Calculated properties

DFT-PBE predicts that monoclinic PtNiGeSi (space group Pm) ((010) in-plane biaxial strain of -1.5%, no out-of-plane cell relaxation) has a mean distance to the closest neighbouring atom of 2.365 angstrom, a shortest Pt nearest-neighbour distance of 2.427 angstrom and a maximum distance from Pt to its first-shell neighbors of 2.926 angstrom.
MACE-MPA-0 (machine-learned potential) gives Ti2SnCN2 (space group P3m1) an arithmetic mean of the Voigt and Reuss shear moduli of 77.62 GPa, an aggregate Young's modulus Y (VRH) of 206.0 GPa, a C11 of 373.1 GPa, a C12 of 163.7 GPa, a C13 of 110.4 GPa and a C33 of 296.4 GPa.
r2SCAN+D4 predicts that orthorhombic magnesium silicon arsenide (space group Pna21) has a V/N of 23.2 Å³/atom.
DFT-PBE gives orthorhombic platinum monosilicide a length of lattice vector a of 5.662 angstrom, a b-axis lattice constant of 3.625 angstrom, a unit-cell parameter c of 5.997 angstrom, a crystal density of 12.04 g cm⁻³, a mean distance to the closest neighbouring atom of 2.438 angstrom and a shortest Si nearest-neighbour distance of 2.438 angstrom. Experiment gives it a = 5.93 Å (oP8, on the paper's own axes) and a density of 12.4 g/cm³ (orthorhombic, 298 K).
DFT-PBEsol gives cubic Hf3AlC (space group Pm-3m) a bulk modulus B of 159 GPa.
DFT-PBE gives rhombohedral zinc tin trioxide (space group R32) (+2.4% (0001) biaxial strain) a V/N of 12.2 Å³/atom.
DFT (LDA) predicts that Sn2Ge3Si7 (space group Cm) (+3% uniaxial strain along [001]) has a calculated band-gap energy of 0.00 eV.
DFT-r2SCAN predicts that orthorhombic PbSrTi2O6 (space group Amm2) has a formation energy from the elements of -3.00 eV/atom.
MACE-MPA-0 (machine-learned potential) predicts that Co2FeIn (space group P4/mmm) (remark: without LO-TO splitting) has a top zone-centre optical mode of 213 1/cm.
DFT-PBE predicts that monoclinic Ga4PAsSb2 (space group Cm) (remark: without LO-TO splitting) has a top zone-centre optical mode of 324 1/cm.
DFT-HSE06 predicts that PbSi3C4 (space group Amm2) (Amm2 order) has a calculated band-gap energy of 1.37 eV.
DFT-HSE06 gives CdMnTe2 (space group P3m1) (remark: not the ground state) a maximum atom-resolved spin moment of 4.527 μB.
revTPSS gives TaAs (space group P-6m2) a V/N of 17.1 Å³/atom.
DFT-PBEsol predicts that orthorhombic MnFePtNi (space group Pmmm) ((100) in-plane biaxial strain of +2%, no out-of-plane cell relaxation) (remark: not the ground state) has an average DOS within approximately ±0.2 eV of the Fermi level of 1.240 states/eV per atom, a spin polarization near the Fermi level of 9.89 %, a maximum atom-resolved spin moment of 2.882 μB, an E_strained − E_unstrained of 11.34 meV atom⁻¹ and a direction-averaged in-plane stress σip (positive for tension) of 6.626 GPa.
DFT-PBE gives monoclinic SnGeSi4N8 (space group Pm) an electron effective mass of 0.43 m₀.
PBEsol+D3 predicts that rhombohedral magnesium metasilicate (space group R32) (+2.4% strain along [1-100], no Poisson relaxation) has an electron effective mass of 0.35 m₀.